DFT results

Q: What does r2SCAN meta-GGA give for potassium aurate (space group Pmmm)?
A: The net magnetic moment is 0.00 μB/atom.

Q: What does r2SCAN meta-GGA give for La₁₃Gd₃O₂₃ (space group P3m1)?
A: The formation energy is -3.60 eV/atom.

Task: estimate the r2SCAN+rVV10 result for Li₂HgSnTe₄ (space group Pmn2₁).
Answer: volume 32.6 Å³/atom

Task: estimate the r2SCAN+rVV10 result for Y₆CN₂ (space group C2/m).
Answer: density 4.89 g/cm³, energy above competing phases 40 meV/atom, cohesive energy 5.83 eV/atom and states at Fermi level 0.47 per eV per atom

Task: estimate the r2SCAN+rVV10 result for MoP₂S₂ (space group P6₃/mmc).
Answer: density 3.84 g/cm³, energy above competing phases 22 meV/atom and cohesive energy 4.42 eV/atom

Task: estimate the r2SCAN meta-GGA result for YMg3N3 (space group R3m).
Answer: formation energy -1.14 eV/atom

Task: estimate the r2SCAN+U result for Ac₂Cu₂O₅ (space group Pbam).
Answer: calculated least direct gap 1.67 eV

Task: estimate the r2SCAN+rVV10 result for RuPS (space group P2₁/c) (no spin).
Answer: formation energy -0.79 eV/atom